DFT results

- cubic Na₃Bi, conduction-band electrons: r2SCAN with spin–orbit coupling (remark: The undoped crystal's own electrons and holes change the coefficient by 10 μV/K or more up to 10¹⁸ per cm³ at 300 K, up to 10¹⁸ at 600 K and up to 10¹⁹ at 900 K, and the second set's often at heavier doping and lower temperature too. Those values hang on the gap, and on giving electrons and holes the same relaxation time. r2SCAN can close a real gap. HSE06 gives these bands no gap) (S²σ/τ)_max at T = 300 K 3.2 ×10¹⁰ W/(m K² s), (S²σ/τ)_max at T = 600 K 12 ×10¹⁰ W/(m K² s), (S²σ/τ)_max at T = 900 K 24 ×10¹⁰ W/(m K² s)
- tetragonal Ag1 B1 Ge1 O4 (I4̄, No. 82), conduction-band electrons: r2SCAN with spin–orbit coupling (S²σ/τ)_max at T = 300 K 2.6 ×10¹⁰ W/(m K² s), (S²σ/τ)_max at T = 600 K 7.3 ×10¹⁰ W/(m K² s), (S²σ/τ)_max at T = 900 K 13 ×10¹⁰ W/(m K² s)